DFT results

1. Sn3SbAs2 [P-3m1]: r2SCAN+rVV10 formation energy 0.0 eV atom⁻¹
2. Pt2CuSn4(10-17) slab [R-3m, #166]: r2SCAN+rVV10 work function φ 4.5 eV
3. MgCN2(01-12) slab [R-3m, #166]: band alignment in G0W0 (on r2SCAN's bands) IP (G0W0) 7.19 eV, depth of the G0W0 conduction band minimum below the vacuum level at the most stable surface 0.46 eV
4. NaSr3NbO6(11-20) slab [R-3c, #167]: band alignment in G0W0 (on r2SCAN's bands) G0W0 ionization potential of the most stable surface 5.07 eV, G0W0 electron affinity -0.52 eV